{"formula": "As2CrO6", "sg": "P-31m, No. 162", "xc": "DFT (PBEsol)", "electronic DOS in a window of about ±0.4 eV centered on the Fermi energy [states/eV per atom]": 0.285}
{"formula": "TiN", "case": "sulfur-on-nitrogen substitution (S_N), 1 out of 16", "xc": "DFT (PBE)", "electronic DOS in a window of about ±0.4 eV centered on the Fermi energy [states/eV per atom]": 0.428}
{"formula": "TaWS2Se2", "sg": "P3m1, No. 156", "xc": "DFT (r2SCAN)", "electronic DOS in a window of about ±0.4 eV centered on the Fermi energy [states/eV per atom]": 0.339}
{"formula": "clausthalite (PbSe)", "xc": "GW (G₀W₀@PBEsol)", "theoretical Eg [eV]": 0.7, "measured": "band gap 0.26 eV (halite, 298 K)"}